Simulation summary

NaBeAs (space group P63/mmc), (0001) surface; r2SCAN+rVV10; semilocal ionization energy 1.93 eV; E_vac − E_CBM (semilocal DFT) 0.28 eV
Ag2MgSnS4 (space group Pc, No. 7); r2SCAN+rVV10; volume per atom 23.6 A^3/atom
Ta2Ge (space group Pnma, No. 62); DFT (r2SCAN); mean E_vac for a set of vacancies 1.99 eV
Ti2Te (space group Pnma); DFT (r2SCAN); volume per atom 19.1 A^3/atom